Computed values

The (1 0 0) facet of tantalum pentoxide (Ta2O5) [Pmmn, orthorhombic] (thickness t = 9.7 Å) was studied in revPBE (remark: doubtful: it includes the strain energy of another functional's geometry), where its surface energy equals 0.64 J/m2.

a (1 1 0)-oriented rock salt scandium nitride surface (thickness t = 11.1 Å) was studied in DFT-PBE (remark: doubtful: it includes the strain energy of another functional's geometry), where its surface energy equals 2.74 J/m2.

Within DFT-PBEsol, a (1 1 0)-oriented Mo1 Ti1 surface [Pm-3m, cubic] (thickness t = 4.4 Å) is found to have a surface energy of 2.40 J/m2.

Within PET-MAD-S 1.6 (machine-learned potential), a (1 0 0)-oriented Cu5 Ni1 surface [C2/m, monoclinic] (thickness t = 8.2 Å) is found to have a surface energy of 1.70 J/m2.

a (11-20)-oriented Al1 H6 La1 surface [R-3m, rhombohedral] (thickness t = 6.4 Å) was studied in DFT-r2SCAN (remark: doubtful: it includes the strain energy of another functional's geometry), where its surface energy equals 0.50 J/m2.

Within PBE+D3(BJ), a (0 1 0)-oriented Ge1 N4 Si2 surface [P2_1/m, monoclinic] (thickness t = 7.4 Å) (remark: doubtful: it includes the strain energy of another functional's geometry) is found to have a surface energy of 2.74 J/m2.

Within DFT-PBE, a (0 1 0)-oriented Cd1 Mg1 Se2 surface [Pmn2_1, orthorhombic] (thickness t = 8.5 Å) (remark: doubtful: it includes the strain energy of another functional's geometry) is found to have a surface energy of 0.28 J/m2.

a (1 0 0)-oriented As1 Ga3 P2 surface [I-4m2, tetragonal] (thickness t = 3.9 Å) was studied in MS2 (remark: doubtful: it includes the strain energy of another functional's geometry), where its surface energy equals 0.65 J/m2.

The (100) surface of IrCoGeSi [P21] (14.1 Å film) was studied in MACE-MPA-0 (machine-learned potential), where its surface energy equals 1.24 J/m2.

Within r2SCAN+rVV10, the (1 0 0) facet of thorium diantimonide (ThSb2) [P4/nmm, tetragonal] (thickness t = 4.4 Å) (remark: doubtful: it includes the strain energy of another functional's geometry) is found to have a surface energy of 0.96 J/m2.

Within DFT-PBE, a (11-20)-oriented Al1 As2 Sc1 surface [R-3m, rhombohedral] (thickness t = 7.6 Å) is found to have a surface energy of 0.79 J/m2.

Within MS2, the (11-20) facet of lithium gallium selenide (LiGaSe2) [R3m, rhombohedral] (thickness t = 10.1 Å) (remark: doubtful: it includes the strain energy of another functional's geometry) is found to have a surface energy of 0.26 J/m2.

Within DFT-PBEsol, the (110) surface of WMo2 [I4/mmm] (8.9 Å film) is found to have a surface energy of 3.28 J/m2.

The (11-20) facet of beryllium (Be) [P6_3/mmc, hexagonal] (thickness t = 10.2 Å) was studied in DFT-PBE, where its surface energy equals 2.08 J/m2. As measured, Be (hcp, P63/mmc) has a mean surface energy of 1 J/m².

a (1 0 0)-oriented Co1 Si2 Ti1 Zr1 surface [I-4m2, tetragonal] (thickness t = 7.6 Å) was studied in DFT-r2SCAN (remark: doubtful: it includes the strain energy of another functional's geometry), where its surface energy equals 1.96 J/m2.

Within WC, a (0 0 1)-oriented body-centered cubic molybdenum surface (thickness t = 9.4 Å) (remark: doubtful: it includes the strain energy of another functional's geometry) is found to have a surface energy of 3.62 J/m2. In experiments on Mo (bcc, Im-3m), the mean surface energy is 2.2 J/m².

Within DFT-PBE, a (0 0 1)-oriented Si4 Ti1 V1 surface [P2/c, monoclinic] (thickness t = 5.8 Å) (remark: doubtful: it includes the strain energy of another functional's geometry) is found to have a surface energy of 2.00 J/m2.

The (010) surface of Ba2LaNbO6 [C2/m] (9.1 Å film) was studied in DFT-PBE (remark: doubtful: it includes the strain energy of another functional's geometry), where its surface energy equals 1.13 J/m2.

The (100) surface of HfTiO4 [P-421m] (4.7 Å film) was studied in DFT-PBE (remark: doubtful: it includes the strain energy of another functional's geometry), where its surface energy equals 0.91 J/m2.

a (10-10)-oriented Ni1 Ru1 surface [R-3m, rhombohedral] (thickness t = 5.2 Å) was studied in SevenNet-0 (machine-learned potential), where its surface energy equals 2.43 J/m2.

a (11-20)-oriented Ca1 N1 P1 Zr1 surface [R3m, rhombohedral] (thickness t = 3.5 Å) was studied in BLYP (remark: doubtful: it includes the strain energy of another functional's geometry), where its surface energy equals 0.54 J/m2.

The (101) surface of NbS2 [P42/mnm] (8.7 Å film) was studied in PET-OMAD-S (machine-learned potential), where its surface energy equals 0.61 J/m2.

Within DFT-PBE, a (0 1 0)-oriented Hf1 S4 Ti1 surface [Pc, monoclinic] (thickness t = 12.4 Å) is found to have a surface energy of 0.74 J/m2.

Within DFT-PBEsol, a (1 1 0)-oriented Al1 In1 N2 surface [I-42d, tetragonal] (thickness t = 5.0 Å) (remark: doubtful: it includes the strain energy of another functional's geometry) is found to have a surface energy of 1.94 J/m2.

Within DFT (LDA), a (11-20)-oriented C1 Ge1 Si4 surface [P3m1, trigonal] (thickness t = 3.6 Å) (remark: doubtful: it includes the strain energy of another functional's geometry) is found to have a surface energy of 0.81 J/m2.

Within DFT-r2SCAN, a (1 1 0)-oriented Ge1 Ru1 surface [Pm-3m, cubic] (thickness t = 8.5 Å) (remark: doubtful: it includes the strain energy of another functional's geometry) is found to have a surface energy of 1.31 J/m2.

a (11-20)-oriented theta-tantalum nitride surface (thickness t = 10.2 Å) was studied in PET-OMAD-S (machine-learned potential), where its surface energy equals 3.05 J/m2.

Within rVV10, a (0 0 1)-oriented orthorhombic iridium monosilicide surface (thickness t = 12.5 Å) (remark: doubtful: it includes the strain energy of another functional's geometry) is found to have a surface energy of 2.39 J/m2.

Within PET-MAD-S 1.6 (machine-learned potential), the (010) surface of monoclinic CuF2 [P21/c] (4.6 Å film) is found to have a surface energy of 0.87 J/m2.

Within SevenNet-l3i5 (machine-learned potential), a (0 0 1)-oriented rock salt silver bromide surface (thickness t = 11.7 Å) is found to have a surface energy of 0.09 J/m2.

Within rigid-ion Morse (force field), the (110) surface of Li2SiO3 [Cmc21] (4.6 Å film) is found to have a surface energy of 1.79 J/m2.

a (1 0 0)-oriented Al1 Na1 Si1 surface [P4/nmm, tetragonal] (thickness t = 6.1 Å) was studied in MACE-MPA-0 (machine-learned potential), where its surface energy equals 0.67 J/m2.